Computed values

| Compound | Symmetry | Case | Theory | Remark | Result | experiment |
|---|---|---|---|---|---|---|
| CsZr₁₂Si₁₂Te₈Se₄Br | Cmmm, No. 65 | - | r2SCAN+rVV10 | - | formation energy -1.06 eV atom⁻¹ | - |
| AlGe₂ | I4₁/amd, No. 141 | - | r²SCAN | - | elastic shear modulus 24 GPa; Young's modulus 65 GPa | - |
| Mg₃Co₂ | P4/mbm, No. 127 | - | r²SCAN | - | net spin moment 0.60 μ_B/atom | - |
| Ba₂PbTiO₆ | Pc, No. 7 | - | r²SCAN | - | formation energy -2.64 eV atom⁻¹ | - |
| Tl₃InZr₂O₁₀ | P1̄, No. 2 | - | r²SCAN | - | elastic shear modulus 52 GPa; Young's modulus 139 GPa | - |
| ScW2B4 | Immm | interstitial H | r²SCAN | - | total magnetic moment of the cell with one extra H atom relative to the pristine cell 0.00 μB | - |
| MoTcO₆ | Fm3̄m, No. 225 | - | r²SCAN | - | crystal density 4.53 g/cc; formation energy ΔE_cp relative to the most competing phases 62 meV/atom; cohesive energy 5.32 eV atom⁻¹; DOS(E_F) 0.17 per eV per atom | - |
| LuZnBe(PO₄)F₄ | Pmma, No. 51 | - | HSE06 | - | calculated lowest direct bandgap 6.61 eV | - |
| perovskite BiRhO₃ | - | - | HSE06 | - | formation energy -1.00 eV atom⁻¹ | - |
| (001)-oriented SnIr₂Te₂Se surface | P2₁, No. 4 | - | RPBE | - | DFT (RPBE) adsorption energy for C* 3.60 eV | - |
| (011)-oriented Zn₃Ge₂Se₄S₃ surface | C222₁, No. 20 | - | r²SCAN | - | IP 6.20 eV | - |
| NdPaO₄ | Fd3̄m, No. 227 | - | HSE06 | 4f levels left out | calculated bandgap 4.53 eV | - |
| PtHg2 | P4/mmm | (101) surface | r²SCAN | - | electron work function 4.59 eV | - |
| (203̄)-oriented Sc₅O₇ surface | C2/m, No. 12 | - | r2SCAN+rVV10 | - | electron work function 3.45 eV | - |
| (211)-oriented CuZnAl surface | F4̄3m, No. 216 | - | r²SCAN | - | surface energy σ 1.01 J/m^2 | - |
| BiRhS | P2₁3, No. 198 | - | r²SCAN | - | crystal density 9.65 g/cc; formation energy ΔE_cp relative to the most competing phases -67 meV/atom; cohesive energy 4.03 eV atom⁻¹ | density = 9.88 g/cm³ (pyrite-type derivative, 298 K, X-ray density) |
| NaLi₂SF | I4/mcm, No. 140 | - | r2SCAN+rVV10 | - | net spin moment 0.00 μ_B/atom | - |
| Sr₃PdO₄ | P2/m, No. 10 | - | evGW0 | - | calculated bandgap 2.06 eV | - |
| (112̄1)-oriented TaWGe surface | P6̄2m, No. 189 | - | r²SCAN | on the WGe side of (11−21), next to W | r²SCAN barrier height ΔE‡ for dissociating adsorbed CH₄ 0.34 eV; transition-state energy E_TS for dissociative adsorption of CH₄ (r²SCAN) -0.01 eV | - |
| CoVO₄ | Cc, No. 9 | - | r2SCAN+U | - | mean atomic volume 9.3 Å3/atom | - |
| RePt4 | I4/m | (110) surface | r²SCAN | - | surface energy σ 2.43 J/m^2 | - |
| (102)-oriented CuZn₂AlS₄ surface | I4̄2m, No. 121 | slab: large | the study of adsorption in HSE06 (starting from r2SCAN's structures) | - | E_ads of CO (HSE06) -0.52 eV | - |
| Ba₇GdZr₂Ti₆O₂₃N | Cm, No. 8 | - | HSE06 | - | calculated bandgap 3.39 eV | - |
| MnN (manganese mononitride) | P6₃/mmc, No. 194 | - | r²SCAN | - | average surface energy γ_avg of the Wulff particle 1.06 J/m^2; largest {hkl} Wulff area fraction 62 %; equilibrium crystal shape (ECS) flatness 1; elongation of the crystal's equilibrium form 1.3; Wulff crystal sphericity 0.86; formation energy of a 5 nm nanoparticle -0.477 eV atom⁻¹ | - |
| (112)-oriented Mo₂OsAs₇ surface | I4/mmm, No. 139 | - | r²SCAN | on (112), next to Os | r²SCAN co-adsorption energy of adjacent H₂ fragments -0.63 eV | - |
| Hf15OsO32 | P1 | - | r²SCAN | - | elastic shear modulus 104 GPa; Young's modulus 269 GPa | - |
| Ti₃Rh₂AgAu | Cmmm, No. 65 | - | r²SCAN | - | crystal density 9.80 g/cc; formation energy ΔE_cp relative to the most competing phases 56 meV/atom; cohesive energy 5.01 eV atom⁻¹; DOS(E_F) 0.66 per eV per atom | - |
| LaMg₂PN₄ | I4̄2m, No. 121 | - | HSE06 | - | calculated bandgap 3.77 eV | - |
| kesterite copper zinc silicon sulfide | - | - | HSE06 | - | calculated bandgap 2.98 eV | Cu2ZnSiS4 (α, orthorhombic): band gap = 3.04 eV |
| HAsO₃ (metaarsenic acid) | C2/c, No. 15 | - | r2SCAN+D4 | - | bulk elastic modulus 75 GPa | - |
| LiAl₆Sb₆I | Pmn2₁, No. 31 | - | HSE06 | - | calculated lowest direct bandgap 1.85 eV | - |
| LiScHf₄Zr₁₅O₃₉ | P1, No. 1 | neutral vacancy on the Zr sublattice, Zr-rich | r²SCAN | - | defect formation enthalpy ΔH_f 1.40 eV | - |